DFT results

Task: estimate the r²SCAN ΔSCF on r²SCAN+rVV10 geometries result for a surface Al atom (bonded to 4 N, and to In of the adsorbate; 1.0 Å below the adsorbate-free surface's top heavy atom) beside intact adsorbed InMe3 on clean (101̄0) surface of AlN (adsorption density 1.08 nm⁻²) (remark: its lab check passed, but had no case like this; partly dissociated, with a bond stretched by over 18%; at best metastable, as a reacted form is lower).
Answer: binding energy offset of the aluminum 2p3/2 photoemission peak from the substrate's own peak 0.08 eV, initial-state contribution to the substrate-referenced aluminum 2p3/2 binding-energy shift 0.09 eV and final-state (screening) contribution to the Al 2p3/2 binding energy shift from the substrate line -0.01 eV

Q: What does PBEsol ΔSCF on r²SCAN+rVV10 geometries give for a surface Al atom (bonded to 6 Ru and 3 Al, and to F of the adsorbate; level with the adsorbate-free surface's top heavy atom) beside reacted SiF4 (split into F3Si (on Ru) and F (on Al and Ru)) on bare RuAl(110) (coverage 1.00 per nm²) (remark: its lab check passed, but had no case like this; other products may be lower)?
A: The binding energy offset of the aluminum 2p3/2 photoemission peak from the substrate's own peak is 0.74 eV.

Task: estimate the PBEsol ΔSCF on r²SCAN+rVV10 geometries result for a surface Al atom (bonded to 3 O, and to O of the adsorbate; 0.3 Å above the adsorbate-free surface's top heavy atom) beside intact adsorbed H2O2 on pristine α-Al₂O₃(0001) (adsorption density 0.73 nm⁻²).
Answer: binding energy offset of the aluminum 2p3/2 photoemission peak from the substrate's own peak 0.25 eV

Q: What does RPBE ΔSCF on r²SCAN+rVV10 geometries give for a surface Al atom (bonded to 6 Ni and 2 Al, and to 2 F of the adsorbate; 0.3 Å above the adsorbate-free surface's top heavy atom) beside reacted F2 (split into 2 × F (on Al)) on clean (110) surface of NiAl (adsorption density 1.08 nm⁻²) (remark: its lab check passed, but had no case like this; other products may be lower)?
A: The binding energy offset of the aluminum 2p3/2 photoemission peak from the substrate's own peak is 1.14 eV.

Task: estimate the HSE06 ΔSCF on r²SCAN+rVV10 geometries result for an Al atom (in C5H13AlO; bonded to O and 2 C, and to Si of the surface) of reacted AlMe2(OiPr) (inserted into a surface Si-Si bond) on silicon (100) surface in the 2×1 reconstruction with one hydrogen atom bonded to each dimer atom (adsorption density 0.85 nm⁻²) (remark: not checked against measurements; other products may be lower).
Answer: Al 2p3/2 CLS (ref. Al bonded to O and 2 C in gas-phase DMAI) -2.09 eV

Task: estimate the HSE06 ΔSCF on r²SCAN+rVV10 geometries result for an Al atom (in C6H19AlN3; bonded to 3 N, and to O of the surface) of reacted Al(NMe2)3 (turned into C6H19AlN3 (with H from the slab, on O)) on (101) surface of α-cristobalite SiO₂ with a single-silanol density of 4.9 nm⁻² (adsorption density 0.61 nm⁻²) (remark: not checked against measurements; other products may be lower).
Answer: core-level Al 2p3/2 binding-energy shift (relative to Al bonded to 3 N in gaseous Al(NMe2)3) 0.33 eV